First-principles data

With hybrid DFT (HSE06), we obtain for AgCuCdSiTe₄ (I4̄) a theoretical direct gap Eg^dir of 1.48 eV and a theoretical band gap with SOC of 1.27 eV.

Calculations on Dy₂Fe₁₄Al₃ (R3m) with DFT (r2SCAN) (remark: 4f moments left out) yield a largest atomic magnetic moment of 2.94 Bohr magnetons, a Js of 1.49 T, a magnitude of the spin polarisation of the Fermi-level density of states of 42 % and a FM stabilisation energy against the most favourable competing order of 74 meV per magnetic atom.